Calculated properties

formula; space group; case; theory; remark; result
tantalum; Im-3m; O atoms dispersed at random in the lattice interstices, concentration of 6.0 per 100 host sites, no thermal vibrations, isotropic average; r²SCAN + Kubo-Greenwood on PBEsol geometries; not checked against measurements; "residual resistivity 29.8 μΩ cm; residual resistivity per defect concentration 5.0 μΩ cm per % of sites"
tungsten; Im-3m; B atoms dispersed at random in the lattice interstices, concentration of 6.0 per 100 host sites, no thermal vibrations, isotropic average; PBEsol + Kubo-Greenwood; "not checked against measurements; spin-orbit coupling, which is left out, would probably raise it"; "residual resistivity 37.2 μΩ cm; residual resistivity per defect concentration 6.2 μΩ cm per % of sites"
amorphous Cu80N20; -; melt-quenched, atoms at rest; PBEsol + Kubo-Greenwood; "the same calculation in r2SCAN missed its lab check on glasses; some light atoms bonded to each other; partly a metal with trapped N2 molecules; its elements have begun to separate, so it may depend on the cell's size; not fully relaxed; a learned potential made the glass"; residual resistivity 204 μΩ cm
rhodium aluminide; Pm-3m; randomly distributed Al vacancies, concentration 12% on the aluminum sublattice, 6.1 per 100 sites overall, frozen ions, orientationally averaged; LDA + Kubo-Greenwood on PBEsol geometries; "not checked against measurements; over 15% unsure, as the sampled cells differ; the extrapolation to zero broadening is over 20% unsure"; "residual resistivity 21.7 μΩ cm; residual resistivity per defect concentration 3.5 μΩ cm per % of sites"
ScAl; Pm-3m; randomly placed Sc vacancies, 6.1 per 100 lattice sites, or 12% of the Sc sites, atoms at rest, averaged over directions; PBEsol + Kubo-Greenwood; not checked against measurements; "residual resistivity 100 μΩ cm; residual resistivity per defect concentration 16 μΩ cm per % of sites"
amorphous Ru80Al20; -; melt-quenched, atoms at rest; PBEsol + Kubo-Greenwood; "the same calculation in r2SCAN missed its lab check on glasses; one sample is partly crystalline; a learned potential made the glass"; residual resistivity 120 μΩ cm
Co; P63/mmc; randomly placed Si atoms on Co sites, 6.2 per 100 lattice sites, begun with parallel moments, atoms at rest, averaged over directions, two spin channels in parallel; r²SCAN + Kubo-Greenwood on PBEsol geometries; "not checked against measurements; spin mixing could raise it; this functional tends to overestimate metals' moments"; "residual resistivity 30.0 μΩ cm; residual resistivity per defect concentration 4.8 μΩ cm per % of sites"
tantalum trialuminide; I4/mmm; anti-site disordering, Al3Ti-type structure, Bragg-Williams order parameter 0.00, 1 for perfect order and 0 for a random alloy, static atoms, direction-averaged; LDA + Kubo-Greenwood on PBEsol geometries; "not checked against measurements; a cell changed shape, which a film might not allow"; residual resistivity 123 μΩ cm
iridium monosilicide; Pnma; O atoms dispersed at random in the lattice interstices, concentration of 3.0 per 100 host sites, no thermal vibrations, isotropic average; PBEsol + Kubo-Greenwood; "not checked against measurements; part may come from the host's own distortion"; "residual resistivity 202 μΩ cm; residual resistivity per defect concentration 67 μΩ cm per % of sites"
iridium; Fm-3m; random substitution of iridium by aluminum, concentration of 2.9 per 100 host sites, no thermal vibrations, isotropic average; r²SCAN + Kubo-Greenwood on PBEsol geometries; "not checked against measurements; spin-orbit coupling, which is left out, would probably raise it"; "residual resistivity 10.9 μΩ cm; residual resistivity per defect concentration 3.8 μΩ cm per % of sites"
rhodium; Fm-3m; H atoms dispersed at random in the lattice interstices, concentration of 5.8 per 100 host sites, no thermal vibrations, isotropic average; PBEsol + Kubo-Greenwood; "not checked against measurements; the extrapolation to zero broadening is over 20% unsure; may be somewhat high, as the method gives the perfect crystal a resistivity too"; "residual resistivity 1.3 μΩ cm; residual resistivity per defect concentration 0.23 μΩ cm per % of sites"
palladium silicide; P-62m; anti-site disordering, S_LRO = 0.76, versus 1 for the ordered crystal and 0 for random site occupancy, static ions, orientational average; LDA + Kubo-Greenwood on PBEsol geometries; "not checked against measurements; part may come from the host's own distortion; the lattice partly rebuilt itself on relaxing; a cell changed shape, which a film might not allow; not fully relaxed"; residual resistivity 136 μΩ cm